First-principles data

* antipolar ZrO₂ (Pbca, No. 61) with 3.12% N occupancy of the anion positions and 1.56% of the O positions unoccupied to compensate, lattice-matched to the (111) plane of the polar phase at +2% biaxial strain, in its own lowest-energy orientation, Zr₃₂O₆₁N₂ supercell: HSE06 on r2SCAN+rVV10 geometries (remark: not checked against measurements) highest occupied electronic level measured from that of the polar Pca2_1 film, with energies lined up at the anions -0.04 eV, ΔE_CBM vs polar Pca21 film (anion alignment) 0.04 eV
* N_2O≡Si• dangling bond with added S, near the Si₄O₅N₂/Si(001) interface, in the amorphous Si₄O₅N₂, 4.1 Å away from interface 1: DFT-HSE06 (remark: one site in one model; the passivant also bonds to other atoms; its rebonding leaves an atom further out short of a bond) M_tot (spin) for charge state +1 0.00 μ_B, d(S–Si), shortest bond of the S atom, q = +1 2.092 Å, atomic charge of S in the intrinsic atomic orbital basis, charge state +1 -0.39 e
* the reaction CF2O* → CF2* + O* on Pt(111): harmonic transition-state theory on RPBE//rev-vdW-DF2 (remark: the reactant is unbound in this method, so this means little) log₁₀ of the forward rate constant kf (s⁻¹) at 200 °C -9.6, log₁₀ of the forward rate constant kf (s⁻¹) at 300 °C -6.0, log₁₀ of the forward rate constant kf (s⁻¹) at 400 °C -3.5
* CHCOH* → CHCO* + H* on Rh(100): RPBE//rev-vdW-DF2 activation energy (Ea) relative to the adsorbed reactant state 1.14 eV, transition-state energy relative to the gas-phase reactant -1.95 eV
* LaCl₃(10-10) slab, reaction La(NH2)2* + Cl* + NH3(g) → La(NH2)3* + HCl(g) at a top La atom (originally bonded to 8 Cl), 1.96 nm² surface cell: r2SCAN+rVV10 (remark: not checked against measurements; a state may be metastable) ΔE_uptake of the ligand 1.79 eV
* the reaction Mo((CH3)3CN)2Cl2* + Si* → Mo((CH3)3CN)2Cl* + SiCl* on Mo(110) precovered with 11.4 Si per nm², 1.75 nm² cell: optB88-vdW//rev-vdW-DF2 (remark: the same calculation in rev-vdW-DF2 missed its lab check on clean surfaces' barriers; the surface itself rearranges; an adsorbed state may be short-lived) reaction barrier referenced to the separately adsorbed reactants 0.48 eV
* monoclinic zirconium oxide [P2₁/c], Rh at the Zr position, charge +1, spin 1, about C1 symmetry, nucleus: O with 1 Rh at 2.14 Å and 3 Zr at 2.17 to 2.45 Å, 2.14 Å from the atom with the most spin: DFT-HSE06 local p-channel spin population (PAW-sphere projection) 0.022 electrons
* Co(0001) (clean surface), N atom (bonded to 3 H, and to Co of the surface) of intact adsorbed NH3, surface concentration Γ = 1.19 nm⁻²: r2SCAN+rVV10 bonded N–H distance 1.02 Å, length of the N-Co bond to the substrate 2.09 Å, vertical distance above the highest heavy atom of the adsorbate-free surface 2.3 Å
* (001)Si/SiO₂ structure, O atom (bonded to 2 Si at 1.62 Å with an angle of 132°; 3.2 Å from the defect's centre; 3.0 Å into the amorphous SiO2 from the interface) at a Si dangling bond (backed by three Si, a model of the Pb1 centre) with added CH3 (charge 0; 0.5 Å into the amorphous SiO2 from the interface) in a stack: HSE06 ΔSCF (remark: atoms' shifts narrowly missed their lab check; one small model of the interface) oxygen 1s binding energy minus its average over the interior of the amorphous SiO₂ lacking the defect -0.21 eV
* cubic hafnium mononitride [Fm-3m], Cl at an interstitial site, Cl pushes one N aside and takes its lattice position, Cl₂ atmosphere at 1 bar, barring compound formation: r2SCAN+rVV10 on rescaled r2SCAN geometries (remark: not checked against measurements; the small cell strains the interstitial, raising its energy) log10 of the chlorine solubility (atoms per host atom) at 100 °C -103.3, log10 of the chlorine solubility (atoms per host atom) at 400 °C -59.2, log10 of the chlorine solubility (atoms per host atom) at 800 °C -38.7
* α-PdCl2(110), reaction Pd* + 2 Cl* + HI(g) → Pd vacancy + PdClI(g) + HCl(g) at a top Pd atom (originally bonded to 4 Cl), 1.55 nm² cell: rev-vdW-DF2//r2SCAN+rVV10 (remark: r2SCAN+rVV10 missed its lab check on which materials etch; another spin state is close in energy) ΔE_rxn per atom removed (overall reaction) 4.02 eV
* RuCl₂(CO)₂ + CH₃CH₂I → Ru(C₂H₅)Cl₂I(CO)₂ (gas phase, oxidative addition): ωB97X-D3(BJ) (remark: a species has a lower, rearranged form) separation in the product of the carbon and iodine atoms whose bond was cleaved 2.92 Å, residual C···I Mayer bond order in the product after cleavage of that bond 0.14, new Ru–C bond length in the product 2.12 Å, product Mayer bond order for the newly created Ru–C bond 0.80, new Ru–I bond length in the product 2.70 Å, product Mayer bond order for the newly created Ru–I bond 0.87
* N_O point defect close to the interface of amorphous HfO₂ on amorphous InGa₃Zn₂O₈, d = 1.5 Å from interface 1 into a-InGa₃Zn₂O₈, first shell 2 Ga / 1 Hf: DFT-HSE06 (remark: one site in one model; a metastable level; the glass itself may hold the carrier; includes a wider rearrangement of the stack; not converged with the cell's size; an unsure charge correction; this method missed its lab check) Et − Ev (+2/+1), a-InGa₃Zn₂O₈ 2.47 eV, trap level (+2/+1) below EC of a-InGa₃Zn₂O₈ 0.39 eV, Et − Ev (+2/+1), a-HfO₂ 1.95 eV, trap level (+2/+1) below EC of a-HfO₂ 3.60 eV
* rock-salt tantalum monocarbide [Fm-3m], Pt at the Ta position: DFT-PBEsol (remark: not checked against measurements) formation energy change ΔE_form for a -1.5% hydrostatic change in cell volume 25 meV, formation energy change ΔE_form for a +1.5% hydrostatic change in cell volume -28 meV, E_f(ε) − E_f(0) for biaxial strain ε = -2% in the (001) plane -15 meV, E_f(ε) − E_f(0) for biaxial strain ε = +2% in the (001) plane -118 meV, ΔEf at -1% strain under uniaxial stress along [100] 4 meV, ΔEf at +1% strain under uniaxial stress along [100] -25 meV
* gas-phase dissociative electron attachment e⁻ + Y(NHMe)3 → Y(NHMe)2⁻ + NHMe: CCSD(T)//ωB97X-D3(BJ) (remark: not checked against measurements) 0 K thermochemical threshold energy 2.90 eV
* bixbyite In2O3 [Ia-3], N on O's site, net spin 1 μB at charge 0 and 0 μB at charge -1: HISS (remark: the host also self-traps holes; such barriers missed their lab check, and real ones can be far lower) classical barrier to hole trapping by the defect in charge state -1, from configuration-coordinate curves 0.80 eV, Marcus barrier height for hole trapping at the defect with charge -1 0.36 eV